{"compound": "Au1 Ga2 La1 Zn1", "space_group": "I-4m2", "system": "at the lattice parameters of LaCuZnGa2", "method": "HSEsol", "theoretical bandgap [eV]": 0.0}
{"compound": "In2 S1", "space_group": "Cmcm", "system": "(001) biaxial strain, ε = -1.5%", "method": "GGA-PBEsol", "remark": "doubtful", "strain energy [meV per atom]": 4.732}